DFT results

cubic cadmium sulfide (100)/PtGeSe(010) interface by r2SCAN+rVV10 → work of separation W_sep 0.686 J m⁻², shortest interatomic distance across the interface 2.83 Å, interface dipole (ID) -0.507 eV
zirconium ditelluride (0001)/tin disulfide (0001) interface by r2SCAN+rVV10 (remark: this method failed a lab check: work of separation) → work of separation W_sep 0.226 J m⁻²
molybdenum diselenide (0001)/Ba₅Ta₄O₁₅(0001) interface by r2SCAN+rVV10 → work of separation W_sep 0.383 J m⁻², shortest interatomic distance across the interface 3.46 Å, interface dipole (ID) 0.407 eV
TaNi₃(001)/Ni₃Ge(111) interface by r2SCAN+rVV10 → work of separation W_sep 4.50 J m⁻², shortest interatomic distance across the interface 2.35 Å, junction contact potential -0.0896 eV
hexagonal gallium nitride (11-20)/magnesium germanium nitride (010) interface by r2SCAN+rVV10 → work of separation W_sep 4.10 J m⁻², shortest interatomic distance across the interface 1.89 Å, interface dipole (ID) 0.724 eV
phosphorus pentoxide (100)/zinc selenide (110) interface by r2SCAN+rVV10 → work of separation W_sep 0.183 J m⁻², shortest interatomic distance across the interface 2.28 Å, interface dipole (ID) -0.226 eV
zirconium(0001)/BaMoO₃(111) interface by r2SCAN+rVV10 → work of separation W_sep 2.94 J m⁻², shortest interatomic distance across the interface 2.15 Å, junction contact potential 0.362 eV
Fd-3m MgAl2O4(110) on Pnma CaSnO3(001) by r2SCAN+rVV10 → work of separation W_sep 2.69 J m⁻², shortest interatomic distance across the interface 1.79 Å, interface dipole (ID) 0.398 eV
lanthanum oxyorthosilicate (100)/beryllium sulfide (110) interface by r2SCAN+rVV10 → work of separation W_sep 0.782 J m⁻², shortest interatomic distance across the interface 1.54 Å, interface dipole (ID) -1.80 eV
scandium monoselenide (100)/NbRh₃(100) interface by r2SCAN+rVV10 → work of separation W_sep 2.98 J m⁻², shortest interatomic distance across the interface 2.39 Å, junction contact potential -1.92 eV
lead selenide (111)/GST124(0001) interface by r2SCAN+rVV10 → work of separation W_sep 0.354 J m⁻², shortest interatomic distance across the interface 3.46 Å, interface dipole (ID) -0.217 eV
platinum(111)/CuAu₃(111) interface by r2SCAN+rVV10 → work of separation W_sep 3.51 J m⁻², shortest interatomic distance across the interface 2.70 Å, junction contact potential 0.630 eV